DFT results

With r2SCAN+rVV10, we obtain for tetragonal (P42/nmc) ZrO2 with Sc on 12.5% of the cation sites and Mo on 6.25% of the cation sites (stress-free, one quasi-random Zr26Sc4Mo2O64 cell) a mean Born effective charge of Sc of 4.07 e, a mean Born effective charge of Zr of 5.47 e, a mean Born effective charge of Mo of 6.00 e and a mean Born effective charge of O of -2.66 e.